Benchmark for dolomite CaMg(CO3)2

Young's modulus: calculated: HSE06 121 GPa; r2SCAN+D3 126 GPa; LDA 128 GPa; r2SCAN0 129 GPa; PBE0 121 GPa; PBEsol 118.8 GPa; PBE 111 GPa; optB86b-vdW 120 GPa; rVV10 120 GPa; revPBE 103 GPa; RPBE 102 GPa; r2SCAN 123 GPa; optB88-vdW 122 GPa; revPBE+D3 117 GPa | lab: 116.6 GPa (dolomite)
Longitudinal speed of sound: calculated: PET-OMAD-S (machine-learned potential) 7.271 km/s; PBEsol 7.398 km/s; r2SCAN 7.52 km/s | lab: 7.34 km/s (dolomite, isotropic polycrystalline average); 6.93 km/s (dolomite, isotropic polycrystalline average); 7.11 km/s (dolomite)
Debye temperature: calculated: r2SCAN 615 K; PET-OMAD-S (machine-learned potential) 594.1 K; PBEsol 603.2 K | lab: 602.5 K (single crystal, 298 K, from elastic constants, Hill average from single-crystal elastic constants, ultrasonic pulse)